Calculated properties

amorphous multicomponent oxide with In, Ga and Zn cations in a mole ratio of 2:2:1, Ga atom (bonded to 4 O; 3.28 Å from the defect) at interstitial H (charge +1; as a hydroxyl; nearest metals Ga at 2.2 Å, Ga at 2.5 Å, Ga at 2.7 Å, In at 2.8 Å and Ga at 3.3 Å)
functional: r2SCAN
remark: not checked against measurements; a learned potential made the glass; without the cell's charged background, about 0.2 eV higher per unit of positive charge; with the core hole its sign may differ
initial-state gallium 1s core-electron binding energy minus its mean value in the film without defects: 0.14 eV
initial-state Ga 1s core-level shift (CLS) from the same atom's binding energy in the pristine structure: 0.03 eV

amorphous multicomponent oxide with In, Ga and Zn cations in a mole ratio of 1:3:2, Ga atom (bonded to 5 O; 3.91 Å from the defect) at an O vacancy holding two H (charge +2; as one H on metal and a hydroxyl; the missing O was bonded to 2 In, 1 Ga and 1 Zn; nearest metals Ga at 1.7 Å, In at 2.2 Å, Zn at 2.6 Å, In at 2.7 Å and Ga at 3.7 Å)
functional: r2SCAN
remark: not checked against measurements; a learned potential made the glass; without the cell's charged background, about 0.2 eV higher per unit of positive charge; with the core hole its sign may differ
initial-state gallium 1s core-electron binding energy minus its mean value in the film without defects: -0.46 eV
initial-state Ga 1s core-level shift (CLS) from the same atom's binding energy in the pristine structure: 0.07 eV

amorphous multicomponent oxide with In, Ga and Zn cations in a mole ratio of 2:1:1, Ga atom (bonded to 5 O; to 4 O without the defect; 3.51 Å from the defect) at an O vacancy holding one H (charge +1; as H on metal; the missing O was bonded to 1 Ga and 2 Zn; nearest metals Ga at 1.9 Å, Zn at 2.0 Å, Zn at 2.8 Å, Zn at 3.0 Å and Zn at 3.3 Å)
functional: r2SCAN
remark: not checked against measurements; a learned potential made the glass; without the cell's charged background, about 0.2 eV higher per unit of positive charge; with the core hole its sign may differ
initial-state gallium 1s core-electron binding energy minus its mean value in the film without defects: -0.20 eV
initial-state Ga 1s core-level shift (CLS) from the same atom's binding energy in the pristine structure: -0.04 eV

amorphous-phase InGaZnO$_4$, Ga atom (bonded to 4 O; 3.16 Å from the defect) at an O vacancy holding one H (charge +1; as H on metal; the missing O was bonded to 3 In and 1 Ga; nearest metals In at 1.9 Å, In at 2.1 Å, Ga at 2.4 Å, In at 2.4 Å and Ga at 3.3 Å)
functional: r2SCAN
remark: not checked against measurements; a learned potential made the glass; includes a lasting rearrangement of the glass; without the cell's charged background, about 0.2 eV higher per unit of positive charge; with the core hole its sign may differ
initial-state gallium 1s core-electron binding energy minus its mean value in the film without defects: 0.15 eV
initial-state Ga 1s core-level shift (CLS) from the same atom's binding energy in the pristine structure: 0.33 eV

amorphous-phase Ga$_2$O$_3$, Ga atom (with a share of the trapped electrons; neighbours O at 1.83, 1.89 and 1.97 Å; nearest metal Ga at 2.45 Å; 1.73 Å from the defect) at an O vacancy (charge 0; the missing O was bonded to 3 Ga; nearest metals Ga at 1.3 Å, Ga at 1.7 Å, Ga at 3.0 Å, Ga at 3.2 Å and Ga at 3.3 Å)
functional: r2SCAN
remark: not checked against measurements; a learned potential made the glass; includes a lasting rearrangement of the glass; with the core hole its sign may differ
initial-state gallium 1s core-electron binding energy minus its mean value in the film without defects: 0.15 eV
initial-state Ga 1s core-level shift (CLS) from the same atom's binding energy in the pristine structure: -0.01 eV

amorphous Ga-Zn oxide (Ga:Zn = 5:1), Ga atom (bonded to 4 O; 3.61 Å from the defect) at an O vacancy (charge 0; the missing O was bonded to 2 Ga and 2 Zn; nearest metals Ga at 1.5 Å, Ga at 1.7 Å, Zn at 2.5 Å, Zn at 2.6 Å and Ga at 3.3 Å)
functional: r2SCAN
remark: not checked against measurements; a learned potential made the glass; with the core hole its sign may differ
initial-state gallium 1s core-electron binding energy minus its mean value in the film without defects: 0.30 eV
initial-state Ga 1s core-level shift (CLS) from the same atom's binding energy in the pristine structure: -0.01 eV

amorphous In-Ga-Zn oxide (In:Ga:Zn = 2:3:1), Ga atom (bonded to 5 O; 3.37 Å from the defect) at an O vacancy holding one H (charge -1; as H on metal; the missing O was bonded to 2 In and 1 Ga; nearest metals Ga at 1.8 Å, In at 2.2 Å, In at 2.2 Å, Ga at 3.4 Å and In at 3.5 Å)
functional: r2SCAN
remark: not checked against measurements; a learned potential made the glass; it may ionize in a larger cell; metals trap two of the electrons, and in HSE06 such forms are almost never as stable as charge +1; includes a lasting rearrangement of the glass; without the cell's charged background, about 0.2 eV higher per unit of positive charge; with the core hole its sign may differ
initial-state gallium 1s core-electron binding energy minus its mean value in the film without defects: -0.36 eV
initial-state Ga 1s core-level shift (CLS) from the same atom's binding energy in the pristine structure: -0.09 eV

amorphous In-Ga oxide (In:Ga = 1:1), Ga atom (bonded to 4 O; 3.56 Å from the defect) at interstitial H (charge -1; as a hydroxyl; nearest metals In at 2.7 Å, In at 2.7 Å, Ga at 2.9 Å, In at 3.0 Å and In at 3.0 Å)
functional: r2SCAN
remark: not checked against measurements; a learned potential made the glass; metals trap two of the electrons, and in HSE06 such forms are almost never as stable as charge +1; without the cell's charged background, about 0.2 eV higher per unit of positive charge; with the core hole its sign may differ
initial-state gallium 1s core-electron binding energy minus its mean value in the film without defects: 0.04 eV
initial-state Ga 1s core-level shift (CLS) from the same atom's binding energy in the pristine structure: 0.05 eV